We ran ωB97M-V//ωB97X-D3(BJ) on the gas-phase ion-pair formation e⁻ + 1-C4H8 → C2H5⁺ + C2H3⁻ + e⁻ (parent molecule: 1-butene) (remark: not checked against measurements) and found that its thermochemical onset at 0 K is 11.54 eV.